Calculated properties

| Compound | Space group | System | Method | Remark | Result |
|---|---|---|---|---|---|
| UFe4Al8 | C2/m | neutral H interstitial, 26-atom cell | DFT (LDA) | doubtful: the result may have an error that comes from the set-up or the analysis | largest spin moment on one atom 1.234 μB |
| IrV2C | - | (11-20) film, ~7 Å thick, indexed on the ordered crystal's axes, outermost Ir replaced by Cu | DFT-r2SCAN | - | calculated band gap 0.00 eV |
| VRh4Pt4 | I4/mmm | - | PET-OMat-S (machine-learned potential) | - | shear modulus (Hill average) 122.2 GPa; Young's modulus (Hill average) 314.5 GPa; elastic constant C11 413.8 GPa; elastic constant C12 130.8 GPa; elastic constant C13 188.7 GPa; elastic constant C33 367.0 GPa |
| PtGdSi | I41md | (110) surface plane, 4.3 Å slab | HISS | - | net magnetic moment 2.51 μB per atom |
| Cu4AuCa2As3 | P-4m2 | - | DFT-HSE06 | - | calculated band gap 0.00 eV |
| VCr2Pt8 | Immm | - | DFT-HSE06 | - | density of states within about 0.4 eV of the Fermi level 0.462 states/eV per atom; spin polarisation near the Fermi level 17.14 %; largest spin moment on one atom 3.353 μB |
| Sn4Pt2Mn | R-3m | - | PBEsol+DMFT | - | largest lasting moment of a d shell in the paramagnet 3.616 μB; largest instantaneous moment of a d shell 3.742 μB |
| Hf3ZrS2Se6 | Pm | sheet, 1 layer | DFT (LDA) | - | ionization potential 5.87 eV |